DFT results

With r²SCAN+rVV10, we obtain for SnMe4 adsorbed on α-cristobalite SiO2(101) with 4.9 single silanols per nm² (adsorbed as the whole molecule, 0.61 per square nanometre) a shortest nonbonded distance from adsorbate C to surface H of 2.32 Å and a largest change in Sn-C bond length on adsorption of 0.012 Å. Calculations on thiophene adsorbed on Si(100)-(2×1), with one OH and one H on each dimer, and every OH on the same side of the row (coverage 0.85 per nm², intact) with r²SCAN+rVV10 yield a shortest nonbonded distance from adsorbate C to surface H of 2.21 Å. With r²SCAN+rVV10, we obtain for 2,3-dimethyl-1,3-butadiene adsorbed on hydroxylated α-Al2O3(0001), with 15.3 bridging OH per nm² (adsorbed as the whole molecule, 0.73 per square nanometre) a shortest nonbonded distance from adsorbate C to surface H of 2.30 Å.